TaMo₂N₃ (space group R32, #155) by PBEsol+DMFT -> long-time d-shell moment in the paramagnet (maximum over sites) 0.124 μB, largest instantaneous d-shell magnetic moment 1.683 μB, quasiparticle mass enhancement factor m*/mb 1.108
Sc₃VO₄Cl₄ (space group Fmm2, #42) by PBEsol+DMFT -> long-time d-shell moment in the paramagnet (maximum over sites) 1.968 μB, largest instantaneous d-shell magnetic moment 2.167 μB
cubic perovskite SrFeO₃ (space group Pm3̄m, #221), +3% (110) biaxial strain, out-of-plane dimension fixed by PBEsol+DMFT -> long-time d-shell moment in the paramagnet (maximum over sites) 3.783 μB, largest instantaneous d-shell magnetic moment 3.940 μB
ZrVC (space group Cmmm, #65) by PBEsol+DMFT -> long-time d-shell moment in the paramagnet (maximum over sites) 0.222 μB, largest instantaneous d-shell magnetic moment 1.839 μB, quasiparticle mass enhancement factor m*/mb 1.200
NiTa7 (space group P4/mmm) by PBEsol+DMFT -> long-time d-shell moment in the paramagnet (maximum over sites) 0.049 μB, largest instantaneous d-shell magnetic moment 1.079 μB, quasiparticle mass enhancement factor m*/mb 1.032
AlB2-type NbB₂ by PBEsol+DMFT -> long-time d-shell moment in the paramagnet (maximum over sites) 0.055 μB, largest instantaneous d-shell magnetic moment 1.677 μB, quasiparticle mass enhancement factor m*/mb 1.061
TaRh₂Al (space group I4/mmm, #139) by PBEsol+DMFT -> long-time d-shell moment in the paramagnet (maximum over sites) 0.054 μB, largest instantaneous d-shell magnetic moment 1.213 μB, quasiparticle mass enhancement factor m*/mb 1.054
Co₃PdC (space group Pm3̄m, #221) by PBEsol+DMFT -> long-time d-shell moment in the paramagnet (maximum over sites) 0.784 μB, largest instantaneous d-shell magnetic moment 1.602 μB, quasiparticle mass enhancement factor m*/mb 2.490